{"compound": "CrPd₁₄Ga", "space_group": "P4/mmm, tetragonal", "system": "neutral missing Pd atom (VPd) (site 3 of 5), 32 atoms/cell", "method": "PBEsol", "D(E) averaged from about 0.4 eV below to about 0.4 eV above EF [states/eV per atom]": 1.270, "spin polarization near EF [%]": 16.84, "maximum atom-resolved spin moment [μB]": 2.851}